When orthorhombic Ta4Co7IrAl4 [Amm2] (pair in the middle configuration) is calculated with r²SCAN, the N(E) within ~0.4 eV of EF is 0.207 states/eV per atom, the spin polarisation of the electronic states near the Fermi level is 98.54 %, the cell spin magnetic moment is 16 μB, the maximum local spin moment is 1.342 μB and the pair binding energy (negative = bound) is -0.038 eV.
When the (100) facet of tetragonal TiW4 [I4/m] (film thickness 10.6 Å) is calculated with HSE06, the calculated E_gap is 0.00 eV.
When the (11-20) facet of trigonal CsTlZn2Sb2 [P-3m1] (film thickness 9.0 Å) is calculated with HSE06, the surface energy per unit area is 0.33 J m-2.
We ran PBEsol on the (010) surface of BaAgBiTe3 [P21/m] (4.5 Å film) and found that its surface energy per unit area is 0.38 J m-2.
When neutral rhodium on the yttrium site in hexagonal Y2Rh3Si [P63/mmc] (36-atom cell, chemical potentials of the pure elements) is calculated with PET-OMat-S (machine-learned potential), the E_f is 1.15 eV.
When tin substituting for arsenic in orthorhombic In2Al2P3As [Fmm2] (1-in-4 replacement) is calculated with LDA (remark: doubtful: it includes the strain energy of another functional's geometry), the ΔE_sub is 2.03 eV.
We ran PBEsol on tetragonal Cs2AgBiCl6 (caesium silver bismuth chloride) [I4/m] and found that its formation energy per atom is -1.40 eV atom⁻¹.
When monoclinic Al3Ga3S6Te2Se [Cm] is calculated with r²SCAN, the mh* (harmonic average over directions) is 0.628 m0 and the ΔE_mix vs. Cm AlGaS2Se and Cm AlGaS2Te is 0.989 meV atom⁻¹.
When the (010) surface of MoCoNi2Si5 [Imm2] (3.8 Å film) is calculated with optPBE-vdW, the N(E) within ~0.2 eV of EF is 0.768 states/eV per atom.
We ran MS0 on strontium substituting for hafnium in cotunnite hafnium(IV) oxide (1-in-16 replacement) and found that its cell spin magnetic moment is 2 μB and its maximum local spin moment is 0.459 μB.
We ran mBEEF on monoclinic CaBiSbO4 [Cm] and found that its mean atomic volume is 17.5 A^3/atom.
We ran SevenNet-l3i5 (machine-learned potential) on hexagonal CaHf3N4 [P63/mmc] and found that its Hill shear modulus is 97.25 GPa, its Young's modulus (Voigt–Reuss–Hill average) is 251.7 GPa, its c11 is 358.6 GPa, its c12 is 146.7 GPa, its c13 is 127.3 GPa and its c33 is 320.1 GPa.